cubic CdRhPdZn (F-43m, #216); PET-OMAD-S (machine-learned potential); energy of formation: -0.35 eV per atom
BaTiF6 (Fm-3m); GGA-PBEsol; energy of formation: -3.66 eV per atom
orthorhombic AlSnCu (Ima2, #46); OFR2; energy of formation: 0.02 eV per atom
hexagonal LiBeSb (P63mc, #186); r²SCAN; energy of formation: -0.34 eV per atom
tetragonal MgZnSn2As4 (I-4, #82); PET-OMAD-S (machine-learned potential); energy of formation: -0.20 eV per atom
NaRbK2OI2 (I4mm); r²SCAN; energy of formation: -1.53 eV per atom
orthorhombic SrMgZnAl2 (Imm2, #44); TPSS; energy of formation: -0.18 eV per atom
monoclinic YSc3Hf4Ag4 (Cm, #8); r²SCAN+SOC (remark: doubtful: it includes the strain energy of another functional's geometry); energy of formation: -0.12 eV per atom